| crystal | symmetry | theory | result |
|---|---|---|---|
| Ta₂AgF₁₁ | #72 | r2SCAN meta-GGA | field gradient Vzz (Ag) -2.00 ×10²¹ V/m²; field gradient's asymmetry (Ag) 0.08; field gradient Vzz (Ta) 46.4 ×10²¹ V/m²; field gradient's asymmetry (Ta) 0.56; quadrupole coupling size (Ta) 3558 MHz; highest NQR line (Ta) 737 MHz |
| Pd₄NiLa₂Sb₃ | #115 | r2SCAN meta-GGA | field gradient Vzz (La) -0.19 ×10²¹ V/m²; field gradient's asymmetry (La) 0.16; quadrupole coupling size (La) 0.927 MHz; highest NQR line (La) 0.198 MHz; field gradient Vzz (Ni) -2.53 ×10²¹ V/m²; field gradient's asymmetry (Ni) 0.00 |
| Ca2Ir4Ga3Al | P-4m2 | r2SCAN meta-GGA | field gradient Vzz (Ca) -0.11 ×10²¹ V/m²; field gradient's asymmetry (Ca) 0.62; quadrupole coupling size (Ca) 0.108 MHz; highest NQR line (Ca) 0.022 MHz; field gradient Vzz (Al) -0.01 ×10²¹ V/m² |
| Ir₂Nb₃Ti₃ | #155 | r2SCAN meta-GGA | field gradient Vzz (Ti) 2.67 ×10²¹ V/m²; field gradient's asymmetry (Ti) 0.03; quadrupole coupling size (Ti) 16.0 MHz; highest NQR line (Ti) 3.42 MHz; field gradient Vzz (Nb) 15.8 ×10²¹ V/m²; field gradient's asymmetry (Nb) 0.00 |
| Sc3Co2Si7 | Cmmm | r2SCAN meta-GGA | field gradient Vzz (Co) -0.48 ×10²¹ V/m²; field gradient's asymmetry (Co) 0.70; quadrupole coupling size (Co) 4.83 MHz; highest NQR line (Co) 0.980 MHz |
| Ca5MnCl12 | C2/m | r2SCAN+U+rVV10 | field gradient Vzz (Mn) 1.42 ×10²¹ V/m²; field gradient's asymmetry (Mn) 0.00; quadrupole coupling size (Mn) 11.3 MHz; highest NQR line (Mn) 3.40 MHz |
| CrAl₂S₄ | #74 | r2SCAN meta-GGA | field gradient Vzz (Cr) -4.57 ×10²¹ V/m²; field gradient's asymmetry (Cr) 0.26; quadrupole coupling size (Cr) 16.6 MHz; highest NQR line (Cr) 8.38 MHz |
| AlZnPt₂Ni₂Ti₂ | #115 | r2SCAN meta-GGA | field gradient Vzz (Ni) -0.66 ×10²¹ V/m²; field gradient's asymmetry (Ni) 0.82; quadrupole coupling size (Ni) 2.58 MHz; highest NQR line (Ni) 1.42 MHz; field gradient Vzz (Zn) 0.05 ×10²¹ V/m²; field gradient's asymmetry (Zn) 0.00 |